DFT results

Compound, Case, Theory, Remark, Result
Si diffusion along the coincidence interface of W(001) with TiN(001), "matched at 8:9 surface cells, rotated by 45°, TiN strained by -0.2% and -0.2%", RPBE, the same calculation in r2SCAN missed its lab check; an idealized interface, "diffusion activation energy along [010], including any defect formation 3.21 eV; diffusion activation energy along [-100], including any defect formation 3.12 eV; minimum activation energy over directions, referenced to bulk diffusion -1.57 eV; segregation-corrected activation energy difference, Qgb + E_seg − Q_bulk (easiest direction) -3.27 eV"
Nb self-diffusion along the Σ5 (210)[001] symmetric tilt grain boundary in bcc Nb, -, PBEsol, the same calculation in r2SCAN missed its lab check; may depend on the cell's width, "diffusion activation energy along [1-20], including any defect formation 2.52 eV; minimum activation energy over directions, referenced to bulk diffusion -2.46 eV"
Au self-diffusion along the Σ5 (001) twist grain boundary in fcc Au, -, r²SCAN, this method missed its lab check, "diffusion activation energy along [310], including any defect formation 0.45 eV; diffusion activation energy along [-130], including any defect formation 0.43 eV"
O diffusion in bulk Mo, -, RPBE+D4, "the same calculation in r2SCAN missed its lab check; the path in the bulk is nearly flat, and its top is unsure", "diffusion activation energy Q, including any defect formation 0.06 eV"
grain boundary diffusion of Ti along the Σ3(112)[1-10] symmetric tilt boundary of fcc Rh, -, RPBE, the same calculation in r2SCAN missed its lab check, "diffusion activation energy along [1-10], including any defect formation 2.41 eV; diffusion activation energy along [11-1], including any defect formation 2.45 eV; minimum activation energy over directions, referenced to bulk diffusion -1.05 eV; segregation-corrected activation energy difference, Qgb + E_seg − Q_bulk (easiest direction) -1.14 eV"
N diffusion along the coincidence interface of Mo(110) with N-terminated wurtzite AlN(000-1), "matched at 6:5 surface cells, rotated by 19.5°, AlN strained by 1.4% and -0.6%", RPBE, the same calculation in r2SCAN missed its lab check; an idealized interface, "diffusion activation energy along [-111], including any defect formation 1.78 eV; diffusion activation energy along [1-12], including any defect formation 1.84 eV; minimum activation energy over directions, referenced to bulk diffusion 1.10 eV; segregation-corrected activation energy difference, Qgb + E_seg − Q_bulk (easiest direction) -0.39 eV"
boundary diffusion of C in fcc Cu along the Σ11 (113)[1-10] symmetric tilt boundary, -, RPBE, the same calculation in r2SCAN missed its lab check, "diffusion activation energy along [1-10], including any defect formation 1.11 eV; diffusion activation energy along [33-2], including any defect formation 1.21 eV; minimum activation energy over directions, referenced to bulk diffusion 0.05 eV; segregation-corrected activation energy difference, Qgb + E_seg − Q_bulk (easiest direction) -0.49 eV"
Cl diffusion along the Σ3 (112)[1-10] symmetric tilt grain boundary in bcc W, -, PBEsol, "the same calculation in r2SCAN missed its lab check; metastable, as the host can rebuild around the defect", "diffusion activation energy along [1-10], including any defect formation 3.40 eV; diffusion activation energy along [11-1], including any defect formation 3.31 eV"
Si diffusion along the coincidence interface of Rh(111) with β-Si3N4(0001), "matched at 25:3 surface cells, rotated by 30°, Si3N4 strained by 2% and 2%", RPBE, the same calculation in r2SCAN missed its lab check; an idealized interface, "diffusion activation energy along [-101], including any defect formation 2.37 eV; diffusion activation energy along [1-21], including any defect formation 2.37 eV; minimum activation energy over directions, referenced to bulk diffusion -0.25 eV; segregation-corrected activation energy difference, Qgb + E_seg − Q_bulk (easiest direction) -1.08 eV"
Mg diffusion along the coincidence interface of Cu(111) with O-terminated α-quartz SiO2(0001), "matched at 4:1 surface cells, rotated by 0°, SiO2 strained by 2.8% and 2.8%", PBEsol, the same calculation in r2SCAN missed its lab check; an idealized interface; the defect probably lies lower away from the interface; may depend on the cell's width, "diffusion activation energy along [1-21], including any defect formation 2.04 eV; minimum activation energy over directions, referenced to bulk diffusion 0.01 eV; segregation-corrected activation energy difference, Qgb + E_seg − Q_bulk (easiest direction) -3.17 eV"
W diffusion along the Σ9 (221)[1-10] symmetric tilt grain boundary in fcc Ir, -, RPBE, the same calculation in r2SCAN missed its lab check, "diffusion activation energy along [1-10], including any defect formation 3.19 eV; diffusion activation energy along [11-4], including any defect formation 3.28 eV; minimum activation energy over directions, referenced to bulk diffusion -1.39 eV; segregation-corrected activation energy difference, Qgb + E_seg − Q_bulk (easiest direction) -1.58 eV"
N diffusion along the Σ7 (21-30)[0001] symmetric tilt grain boundary in hcp Ru, -, RPBE, the same calculation in r2SCAN missed its lab check, "diffusion activation energy along [0001], including any defect formation 0.50 eV; diffusion activation energy along [4-510], including any defect formation 1.67 eV; minimum activation energy over directions, referenced to bulk diffusion -0.38 eV; segregation-corrected activation energy difference, Qgb + E_seg − Q_bulk (easiest direction) -1.96 eV"
Sn diffusion along the coincidence interface of Rh(111) with O-terminated α-quartz SiO2(0001), "matched at 13:4 surface cells, rotated by 13.9°, SiO2 strained by -1.5% and -1.5%", PBEsol, the same calculation in r2SCAN missed its lab check; an idealized interface, "diffusion activation energy along [-101], including any defect formation 2.73 eV; diffusion activation energy along [1-21], including any defect formation 2.73 eV"
ruthenium diffusion along the CSL heterointerface of Cu(111) and β-phase Si3N4(0001), "matched at 9:1 surface cells, rotated by 0°, Si3N4 strained by -0.3% and -0.3%", PBEsol, the same calculation in r2SCAN missed its lab check; an idealized interface, "diffusion activation energy along [-101], including any defect formation 2.65 eV; diffusion activation energy along [1-21], including any defect formation 2.65 eV"
Ti diffusion along the coincidence interface of Cu(111) with Si-terminated 3C-SiC(111), "matched at 13:9 surface cells, rotated by 13.9°, SiC strained by -1.4% and -1.4%", RPBE, the same calculation in r2SCAN missed its lab check; an idealized interface, "diffusion activation energy along [-101], including any defect formation 2.04 eV; diffusion activation energy along [1-21], including any defect formation 2.04 eV; minimum activation energy over directions, referenced to bulk diffusion 0.42 eV; segregation-corrected activation energy difference, Qgb + E_seg − Q_bulk (easiest direction) -0.46 eV"
"Ru transport along the coincidence interface of Mo(110) with TiN(111), Ti-terminated", "matched at 14:13 surface cells, rotated by 0.8°, TiN strained by 0.2% and -2.7%", r²SCAN, this method missed its lab check; an idealized interface, "diffusion activation energy along [-111], including any defect formation 4.01 eV; diffusion activation energy along [1-12], including any defect formation 4.01 eV"
Ag diffusion along the coincidence interface of Ru(0001) with Ti-terminated TiN(111), "matched at 16:13 surface cells, rotated by 13.9°, TiN strained by 0.3% and 0.3%", RPBE, the same calculation in r2SCAN missed its lab check; an idealized interface, "diffusion activation energy along [2-1-10], including any defect formation 3.51 eV; diffusion activation energy along [01-10], including any defect formation 3.51 eV; minimum activation energy over directions, referenced to bulk diffusion -0.94 eV; segregation-corrected activation energy difference, Qgb + E_seg − Q_bulk (easiest direction) -1.66 eV"
B diffusion along the coincidence interface of Ru(0001) with β-Si3N4(0001), "matched at 25:3 surface cells, rotated by 30°, Si3N4 strained by 2.6% and 2.6%", PBEsol, the same calculation in r2SCAN missed its lab check; an idealized interface, "diffusion activation energy along [2-1-10], including any defect formation 1.95 eV; diffusion activation energy along [01-10], including any defect formation 1.95 eV; minimum activation energy over directions, referenced to bulk diffusion 0.14 eV; segregation-corrected activation energy difference, Qgb + E_seg − Q_bulk (easiest direction) -1.64 eV"
platinum diffusion along the CSL heterointerface of Cu(111) and N-terminated TaN(0001) in the WC structure, "matched at 4:3 surface cells, rotated by 30°, TaN strained by -0.6% and -0.6%", PBEsol, the same calculation in r2SCAN missed its lab check; an idealized interface, "diffusion activation energy along [-101], including any defect formation 2.10 eV; diffusion activation energy along [1-21], including any defect formation 2.10 eV; minimum activation energy over directions, referenced to bulk diffusion -0.32 eV; segregation-corrected activation energy difference, Qgb + E_seg − Q_bulk (easiest direction) -0.34 eV"
migration of copper in the plane of the coincidence interface between Al(111) and the Ti-terminated (111) face of TiN, "matched at 13:12 surface cells, rotated by 16.1°, TiN strained by -1.7% and -1.7%", PBEsol, the same calculation in r2SCAN missed its lab check; an idealized interface, "diffusion activation energy along [-101], including any defect formation 1.11 eV; diffusion activation energy along [1-21], including any defect formation 1.11 eV; minimum activation energy over directions, referenced to bulk diffusion -0.23 eV; segregation-corrected activation energy difference, Qgb + E_seg − Q_bulk (easiest direction) -0.39 eV"
Al diffusion along the coincidence interface of Ru(0001) with O-terminated α-quartz SiO2(0001), "matched at 13:4 surface cells, rotated by 13.9°, SiO2 strained by -0.9% and -0.9%", PBEsol, the same calculation in r2SCAN missed its lab check; an idealized interface; may depend on the cell's width, "diffusion activation energy along [2-1-10], including any defect formation 1.95 eV; diffusion activation energy along [01-10], including any defect formation 1.95 eV; minimum activation energy over directions, referenced to bulk diffusion -3.09 eV; segregation-corrected activation energy difference, Qgb + E_seg − Q_bulk (easiest direction) -5.79 eV"
N diffusion along the coincidence interface of Rh(111) with N-terminated wurtzite AlN(000-1), "matched at 4:3 surface cells, rotated by 30°, AlN strained by -0.1% and -0.1%", r²SCAN, this method missed its lab check; an idealized interface, "diffusion activation energy along [-101], including any defect formation 1.18 eV; diffusion activation energy along [1-21], including any defect formation 1.18 eV; minimum activation energy over directions, referenced to bulk diffusion -0.06 eV; segregation-corrected activation energy difference, Qgb + E_seg − Q_bulk (easiest direction) -0.69 eV"
Cu diffusion along the Σ11 (113)[1-10] symmetric tilt grain boundary in fcc Al, -, PBEsol, the same calculation in r2SCAN missed its lab check, "diffusion activation energy along [1-10], including any defect formation 1.05 eV; diffusion activation energy along [33-2], including any defect formation 1.30 eV; minimum activation energy over directions, referenced to bulk diffusion -0.29 eV; segregation-corrected activation energy difference, Qgb + E_seg − Q_bulk (easiest direction) -0.35 eV"
Ag diffusion along the coincidence interface of Cu(111) with two sheets of graphene, "matched at 12:13 surface cells, rotated by 16.1°, graphene strained by -1.5% and -1.5%", rev-vdW-DF2, the same calculation in r2SCAN missed its lab check; an idealized interface, "diffusion activation energy along [-101], including any defect formation 1.36 eV; diffusion activation energy along [1-21], including any defect formation 1.36 eV; minimum activation energy over directions, referenced to bulk diffusion -0.34 eV; segregation-corrected activation energy difference, Qgb + E_seg − Q_bulk (easiest direction) -0.81 eV"
GB diffusion of N in the Σ5 (210)[001] symmetric tilt GB of fcc Ag, -, r²SCAN, this method missed its lab check, "diffusion activation energy along [001], including any defect formation 0.29 eV; diffusion activation energy along [1-20], including any defect formation 0.38 eV; minimum activation energy over directions, referenced to bulk diffusion -0.34 eV; segregation-corrected activation energy difference, Qgb + E_seg − Q_bulk (easiest direction) -0.76 eV"